crystal & symmetry & case & theory & remark & result & measured \\
\hline
GaBCH$_3$F$_3$ & P$\bar{3}$m1 & gap: G0W0 & the Bethe-Salpeter equation (on r²SCAN's bands, from G0W0's gap) & - & computed lowest dipole-allowed excitonic transition energy (using the G_0W_0 gap) 6.96 eV & - \\
iron telluride (FeTe) & I$\bar{4}$m2 & - & r²SCAN+rVV10 & the magnetic order is undecided & magnetization M 0.00 Bohr magnetons per atom & - \\
ZnAs2 & Pna21 & (100) surface & r2SCAN meta-GGA & - & γ$_{surf}$ 0.44 J/m^2 & - \\
magnesium gallium aluminum oxide (MgGaAlO$_4$) & Imma & - & Boltzmann equation in r²SCAN & - & off-diagonal fraction κ$_{OD}$/κ$_L$ at 300 K (BTE, r2SCAN) 2.85 %; max/min LTC anisotropy at 300 K (DFT-r2SCAN + BTE) 1.20; minimum over directions of the r2SCAN lattice thermal conductivity (LTC) at 300 K 23.0 W m-1 K-1; mean relative phonon linewidth at 300 K (BTE, r2SCAN) 0.81 %; κ$_l$,avg (300 K, phonon BTE, r2SCAN) 24.55 W m-1 K-1 & - \\
nickel boride (Ni$_2$B) & I4/mcm & - & r2SCAN meta-GGA & - & crystal density 8.32 g/cm3; energy above the convex hull of competing phases -20 meV atom⁻¹; atomisation energy per atom 5.45 eV atom⁻¹; N(E$_F$) 0.57 per eV per atom & density = 7.9 g/cm³ (298 K) \\
C$_2$HfN$_4$ & P2$_1$/c & - & DD-r²SCANH with spin-orbit coupling & - & computed bandgap 3.44 eV & - \\
B-type Gd$_2$O$_7$Si$_2$ & - & - & r2SCAN meta-GGA & - & bulk elastic modulus 136 GPa & - \\
intermetallic Lu$_2$Co$_3$Ni & P4$_3$32 & - & r2SCAN meta-GGA & - & maximum local magnetic moment 1.45 μB; saturation magnetisation μ_0M_s 0.47 T; absolute DOS spin polarization at E$_F$ 34 %; E(lowest non-FM order) − E(FM) 40.4 meV per magnetic atom & - \\
Be$_5$SeTe$_4$ & R3m & temperature: 300, mass of: Be, mass: 5.0 & Boltzmann equation in r²SCAN+rVV10, with Be's mass set to 5 & - & relative coherence contribution to the lattice thermal conductivity at 300 K (BTE, r2SCAN, one element's mass changed) 0.31 %; four-phonon contribution to the total scattering rate of heat-carrying phonons at 300 K with one element's mass modified (BTE, r2SCAN) 5.2 %; mean free path Λ$_{50}$ at which the normalized cumulative κ$_{lat}$ reaches 0.5 (r²SCAN BTE, one element's mass modified, T = 300 K) 154.5 nm; BTE-calculated LTC along the a axis at 300 K using r2SCAN with one element assigned a different mass 52.69 W m-1 K-1; κ$_L$ along b at 300 K (r2SCAN, phonon BTE, modified mass for one element) 52.69 W m-1 K-1; r²SCAN Boltzmann transport lattice thermal conductivity κ$_{lat}$ along c at 300 K with an artificial mass for one element 36.99 W m-1 K-1 & - \\
1T-S$_2$Ta & - & - & optB86b-vdW & - & magnetization M 0.00 Bohr magnetons per atom & - \\
TeO & P42/mmc & - & HSE06 hybrid DFT & - & crystal density 6.49 g/cm3; energy above the convex hull of competing phases 689 meV atom⁻¹ & TeO (amorphous): density = 5.68 g/cm³ \\
Al$_4$BeSb$_4$Te$_4$Zn$_3$ & Pm & - & r²SCAN+rVV10 & - & cell volume per atom 27.9 Å³/atom & - \\
BCuP$_4$Si$_2$ & I$\bar{4}$2m & - & HSE06+D3 & - & enthalpy of formation -0.29 eV atom⁻¹ & - \\
magnesium scandium sulfide (Mg$_2$ScS$_3$) & P6$_3$/mmc & - & r²SCAN+rVV10 & - & crystal density 2.98 g/cm3; energy above the convex hull of competing phases 40 meV atom⁻¹; atomisation energy per atom 4.66 eV atom⁻¹; N(E$_F$) 0.19 per eV per atom & - \\
scandium niobium selenide (ScNbSe$_2$) & P6$_3$/mmc & - & r2SCAN meta-GGA & - & crystal density 6.55 g/cm3; atomisation energy per atom 5.07 eV atom⁻¹; N(E$_F$) 0.469 per eV per atom & - \\
tetragonal Si$_2$W & I4/mmm & (103)-oriented surface & r²SCAN+rVV10 & - & work function φ 4.61 eV & Si2W (I4/mmm): work function = 4.62 eV \\